Formula  Space group  Case  Functional  Remark  Result
zinc-blende gallium arsenide  F-43m, No. 216  oxygen incorporated on the arsenic sublattice, neutral, 1 unpaired electron, O relaxed off the site, 1e20 defects/cm³  PBEsol (partly with r2SCAN force constants) + T-matrix and Boltzmann transport  the same calculation in r2SCAN missed its lab check; leaves out scattering by the defect's spin or reorientation; rough, as it relaxed to another structure than r2SCAN's; that move may be an artifact of one k-point  lattice thermal conductivity reduction at 300 K 34 %; excess thermal resistivity at 300 K 14 m K/kW
bare Ru(0001)  -  reaction HfCp2Cl2 → C10H9Cl2Hf* + H* (by C-H scission; HfCp2Cl2 = dichlorobis(cyclopentadienyl)hafnium) at a full inhibitor layer of acetylacetone (enol) (bound by Hacac → C5H7O2* + ½ H2; 2.5 per nm²), less one molecule per cell,, 1.57 nm² cell  r2SCAN+rVV10  -  d(C–H) of the reacting pair at the TS 1.54 angstrom; d(H–Ru) of the reacting pair at the TS 1.66 angstrom; d(C–Ru) of the reacting pair at the TS 2.12 angstrom
amorphous Si4O5N2 network  -  one H2O molecule, at one cell's bottleneck, in a ring of 8 Si, 3 N and 5 O atoms, centred 2.07 Å from the nearest atom of the undisturbed glass, closest contact H to O 1.73 Å  r2SCAN on r2SCAN+rVV10 geometries  not checked against measurements; a learned potential made the glass; for the intact gas, which may also react with the glass; a lower path may be missing  permeation activation energy EP (maximum along the most favorable pathway through the glass, measured from the free gas) 1.17 eV; ETS − E_min for diffusion (TS: highest point of the easiest path through the glass, min: lowest-energy site) 1.66 eV
monoclinic hafnium oxide  P21/c, No. 14  interstitial cobalt, net spin 0 μB at charge -1 and 1 μB at charge -2  HISS  a lower electronic state was found; one charge is never the lowest (negative U); such values missed their lab check  vertical photoionization energy for electron emission from charge state -2 3.38 eV
clean (110) facet of Mo  -  MoCl5 adsorbed on a full inhibitor layer of N,N-dimethylaniline (bound by PhNMe2 → C8H10N* + ½ H2; 2.0 per nm²), less one molecule per cell,, 1.54 nm² cell  transition-state theory on rev-vdW-DF2//r2SCAN+rVV10  not checked against measurements; with estimated vibrations  Arrhenius Ea for molecular desorption at 400 °C 6.01 eV; log10 of the molecular desorption rate constant in s⁻¹ at 250 °C -39.8; log10 of the molecular desorption rate constant in s⁻¹ at 400 °C -26.9; log10 of the molecular desorption rate constant in s⁻¹ at 550 °C -18.7
monoclinic InGaZnO4 (IGZO)  P2/m, No. 10  manganese incorporated on the gallium sublattice, with its cations ordered, net spin 3 μB at charge +1 and 4 μB at charge 0  HISS  such barriers missed their lab check, and real ones can be far lower  ΔEb for electron capture, q = +1 (classical, from potential energy curves along the configuration coordinate) 0.29 eV; Marcus barrier for conduction-band electron capture by the +1 charge state 0.41 eV; classical hole trapping barrier from configuration-coordinate potential energy curves, defect charge 0 before capture 0.00 eV; Eb (Marcus), hole capture, q = 0 0.01 eV
α-cristobalite SiO2(101) with 4.9 NH2 per nm²  -  band of the rock of CH2 bonded to C and N (mixed with the rock of CH3 bonded to C; the lower in wavenumber of 2 such; one mode per cell) at the reacting site after the step N-H* + Hf(NEtMe)4 → N-Hf(NEtMe)3* + HNEtMe, 1.6 nm² cell  r2SCAN+rVV10  not checked against measurements; one of several forms of this termination; the product may have lower forms  integrated IR absorption intensity per cell, polarised along the surface normal 0.4 km/mol
wurtzite aluminum nitride  P63mc, No. 186  carbon incorporated on the nitrogen sublattice, neutral, 1 unpaired electron  DFT (PBEsol)  from a small supercell, whose images affect the defect strongly  minimum carbon–aluminum separation r_min 1.92 angstrom; d(C–Al) for the 2nd–3rd nearest Al atoms 1.93 angstrom; d(C–Al) for the 4th nearest Al atom 2.01 angstrom
the gas-phase dissociation GeMe3(SiMe3) → GeMe2(SiMe3) + CH3  -  -  ωB97M-V//ωB97X-D3(BJ)  not checked against measurements  BDE at 0 K 3.27 eV
amorphous Si3N4  -  one Kr atom, at one cell's lowest site, centred 2.64 Å from the nearest atom of the undisturbed glass, closest contact Kr to N 2.82 Å, at rest  r2SCAN+rVV10  a learned potential made the glass  highest harmonic frequency of the guest (host atoms fixed) 180 1/cm; 2nd highest harmonic frequency from the guest-only partial Hessian 140 1/cm; harmonic wavenumber ν̃ of the 3rd highest guest mode in a rigid glass matrix 130 1/cm
tetragonal Sc2RuIn  P4/mmm, No. 123  -  RPBE + Boltzmann transport  the same calculation in r2SCAN missed its lab check  electrical resistivity due to phonon scattering at 295 K, current along a 19.0 μΩ-cm; electrical resistivity due to phonon scattering at 295 K, current along c 9.66 μΩ-cm; directionally averaged electron-phonon resistivity at 295 K 14.4 μΩ-cm
cubic Al (aluminum)  Fm-3m, No. 225  Al-site Bi at the energy barrier top for 1/6[11-2] shear on (111)  r2SCAN meta-GGA  not checked against measurements  E_seg at the site nearest the fault plane, negative for binding -0.263 eV; change in fault energy per 1% of sites, estimated for a dilute random solid solution -15.3 mJ/m²
monolayer PtSe2 on a polar monolayer of CuInP2Se6  -  √3×√3 on 1×1 cells, rotated by 30°, the polar layer strained to fit, as the polar layer's dipole switches from away from PtSe2 to toward it  HSE06 on r2SCAN+rVV10 geometries  not checked against measurements  change in the PtSe2 valence band edge measured from the polar layer's valence band edge -0.294 eV; shift of the PtSe2 conduction band minimum relative to that of the polar layer -0.368 eV; change in the atom-averaged electrostatic potential difference V(PtSe2) − V(polar layer) 0.315 V
O vacancy in an Mo(110)/monoclinic HfO2(010)/Mo(110) stack  -  2.2 Å from the electrode's outer plane at interface 2, at a site bonded to 2 Hf + 1 Mo, 9.4×10¹³ per cm²  LAK  one site in one model; not checked against measurements  formation energy with EF at the electrode Fermi level, relative to O2 molecules 4.38 eV; O scavenging energy with the electrode interior taking up this site's O interstitially (negative = energy gain) 3.77 eV; interface segregation energy of O from this site, nearer interface (negative if favourable) -0.56 eV
diamond cubic silicon  Fd-3m, No. 227  substitutional manganese, neutral, 3 unpaired electrons  DFT (PBEsol)  rough, as its electronic state depends on the k-points; rough, as an atom is too loosely held to be harmonic  radial force constant kr between Mn and each of its 3 nearest Si neighbours 6.7 eV/Å²; spring constant along the line from manganese to the 4th closest silicon atom 7.3 eV/Å²
CH2CH2I/W(110) adsorption system  -  -  optB88-vdW//rev-vdW-DF2  the same calculation in rev-vdW-DF2 missed its lab check; some starts fell apart, so it may be short-lived  formation energy (gas-phase references: CH4, HI, H2) 0.15 eV
4H-SiC  P63mc  C on Si's site next to a vacancy of Si, 4H polytype, charge -3, spin 1/2, on the hexagonal site of Si and the quasi-cubic site of Si, about Cs symmetry, nucleus: C with 4 C at 1.57 to 1.69 Å, part of the defect, 1.57 Å from the atom with the most spin  PBEsol on HSE06 geometries  -  ¹³C Fermi contact term a -20.9 MHz; dipolar ¹³C hyperfine coupling constant T (A∥ = a_iso + 2T) 0.70 MHz; spin density integrated over the atom's Voronoi cell -0.002 electrons
missing oxygen atom in amorphous In-Ga-Zn oxide with In, Ga and Zn in the atomic ratio 2:3:1  -  mean over 10 sites with 1 In + 2 Ga around the O site  HSE06 hybrid DFT  a learned potential made the glass; not checked against measurements  lowest vacancy hopping barrier for a single hop in the +2 charge state 0.70 eV
amorphous Al2O3 surface with OH at an areal density of 7.2 nm⁻²  -  Nb atom (bonded to 5 Cl, and to O of the surface) of intact adsorbed NbCl5, coverage 0.90 per nm²  r2SCAN ΔSCF on r2SCAN+rVV10 geometries  not checked against measurements; one small patch, and a learned potential made the glass; the surface is metastable, as it has a lower form; less sure, as electrons probably drifted into a level that the hole pulls down; less sure for a transition metal in a compound  ΔEB(Nb 3d5/2) relative to Nb bound to 5 Cl in NbCl5(g) -1.65 eV; final-state effect on the Nb 3d5/2 core-electron binding energy shift from Nb bonded to 5 Cl in gaseous NbCl5 -1.05 eV
anatase TiO2  I41/amd  Mg on Ti's site, charge -1, spin 1/2, about C2v symmetry  DD-PBE0 on HSE06 geometries  this charge is never the stable one  net unpaired spin on all magnesium atoms combined 0.00 electrons; net unpaired spin on all oxygen atoms combined 1.06 electrons; net unpaired spin on all titanium atoms combined -0.06 electrons
oxidative attack of aqueous HO2⁻ on the Ge–Si bond of the GeH2(SiH3)–SiH3 cluster model of SiGe  -  2 further explicit waters, etchant at 1 mol/L, multistep oxidation  r2SCAN-D4/SMD//B3LYP-D4  this method missed its lab check  G(reactant complex) − G(separated reactants) at 25 °C 29.6 kJ/mol; G_rel (intermediate, scissile bond intact, 25 °C, zero at separated reactants) 12.6 kJ/mol; Gibbs energy of the second transition state relative to the separated reactants (Ge-O forms, Ge-Si breaks and O-O breaks, 25 °C) 18.4 kJ/mol; Gibbs free energy change from the separated reactants to the product complex at 25 °C -406.2 kJ/mol
TiN  Fm-3m  Cl trapped at a vacancy of Ti, Cl next to 6 N and 4 Ti  r2SCAN meta-GGA  -  nearest Cl–N separation 2.16 angstrom; nearest Cl–Ti separation 2.44 angstrom; Cl offset from the closest perfect-lattice Ti position (a vacancy) 0.53 angstrom
BAs  F-43m  in tension along [100], other stresses relaxed  r2SCAN meta-GGA  -  small-strain Young's modulus 263 GPa
Cu2O(100) with 5.6 bridging OH per nm² (a model of copper's native oxide)  -  bis(cyclopentadienyl)dimethylhafnium adsorbed, 1.43 nm² cell  transition-state theory on r2SCAN+rVV10  not checked against measurements  Arrhenius Ea for molecular desorption at 250 °C 0.87 eV; log10(A_des / s⁻¹) for molecular desorption at 250 °C 17.5; log10 of the molecular desorption rate constant in s⁻¹ at 150 °C 7.1; log10 of the molecular desorption rate constant in s⁻¹ at 250 °C 9.1; log10 of the molecular desorption rate constant in s⁻¹ at 350 °C 10.4; log10 of the molecular desorption rate constant in s⁻¹ at 450 °C 11.4